Calculated properties

| compound | symmetry | system | theory | work function [eV] |
|---|---|---|---|---|
| C4 Fe1 Ho2(011) | Ibam | terminated by C over HoC | r2SCAN | 3.2 |
| Ag2 Bi1 S3(212) | P-1 | terminated by Ag2 Bi1 S3 over Ag2 Bi1 S3 | r2SCAN | 5.1 |
| MgPd2PtO6 | Cmmm | (110) surface, ending in O over O and MgPd | r2SCAN | 7.8 |
| Ni1 Sc1 Si3(001) | Cmmm | terminated by NiSi2 over ScSi | r2SCAN | 5.2 |
| Ca1 Ir2 P2(10-10) | P3_221 | terminated by a half-occupied layer of P over P and Ir | r2SCAN | 4.9 |
| Ca2 Pt1 Rh1 Zn1(110) | Imm2 | terminated by a half-occupied layer of Zn over Ca | r2SCAN | 3.0 |
| Heusler Cu2TiAl(111) | - | terminated by a half-occupied layer of Cu over Al | r2SCAN | 4.0 |
| B2 Co1 Ir5 Mg2(110) | P4/mbm | terminated by 2 Co over MgIr2 | r2SCAN | 4.3 |
| Al2 O1 Si1(001) | I-42d | terminated by a half-occupied layer of Al over SiO | r2SCAN | 4.4 |
| In4As3Te | I-42m | (101) surface, ending in half a plane of Te over In | r2SCAN+rVV10 | 4.3 |
| T2-phase Ta5GeB2(001) | - | terminated by a half-occupied layer of Ge over 2 Ta | r2SCAN | 4.6 |
| Cu10Sn3 | P63/m | (10-11) surface, ending in half a plane of Cu over Sn | r2SCAN | 4.5 |
| Co4 Pt1(121) | I4/m | terminated by Co4 Pt1 over Co4 Pt1 | r2SCAN | 5.0 |
| Cu1 Ge2 La1(010) | Cmcm | terminated by Cu over 2 Ge | r2SCAN | 4.5 |
| L12 LuAl3 | Pm-3m | (100) surface, ending in LuAl over 2 Al | r2SCAN | 3.5 |
| La1 Ni1 Ru1 Si2(101) | I-4m2 | terminated by Si over Ru | r2SCAN | 4.6 |